| crystal | space group | system | method | result |
|---|---|---|---|---|
| Ba3Sr | #25 | - | mBEEF | density of states within about 0.2 eV of the Fermi level 1.517 states/eV per atom; mean Fermi velocity 1.977 10⁵ m/s |
| Ag2RhCu | #99 | - | LDA | density of states within about 0.2 eV of the Fermi level 1.036 states/eV per atom; mean Fermi velocity 3.035 10⁵ m/s; largest spin moment on one atom 0.000 μB |
| LaTiN2 | P4/mmm | - | TM | density of states within about 0.2 eV of the Fermi level 0.479 states/eV per atom; mean Fermi velocity 2.844 10⁵ m/s |
| ZrPt2S2Te4 | #156 | under 0.5 GPa pressure | rVV10 | density of states within about 0.2 eV of the Fermi level 0.471 states/eV per atom |
| Zr3PdCu2Al3 | P-62m | - | LDA | density of states within about 0.2 eV of the Fermi level 0.487 states/eV per atom |
| TiCuSiP | #129 | constrained to the ZrCuSiP lattice | GGA-PBEsol | density of states within about 0.2 eV of the Fermi level 0.275 states/eV per atom |
| TaIr2Ga | I4/mmm | - | MS1 | density of states within about 0.2 eV of the Fermi level 0.236 states/eV per atom; mean Fermi velocity 4.308 10⁵ m/s |
| BaCrO3 | #221 | constrained to the BaMoO3 lattice | r2SCAN-L | density of states within about 0.2 eV of the Fermi level 0.814 states/eV per atom; spin polarisation near the Fermi level 99.99 %; largest spin moment on one atom 2.076 μB |
| MnPdCuGe2 | #119 | - | LDA | density of states within about 0.2 eV of the Fermi level 0.402 states/eV per atom; spin polarisation near the Fermi level -5.55 %; largest spin moment on one atom 3.391 μB |
| Mg2ScCu3 | #123 | - | HSE | density of states within about 0.2 eV of the Fermi level 0.332 states/eV per atom |
| SiP | P63/mmc | - | HSE06+D3(BJ) | density of states within about 0.2 eV of the Fermi level 0.159 states/eV per atom; mean Fermi velocity 13.11 10⁵ m/s; energy relative to the R-3m structure 177.2 meV/atom |
| Nb2Al | #194 | - | vdW-DF-cx | density of states within about 0.2 eV of the Fermi level 0.746 states/eV per atom |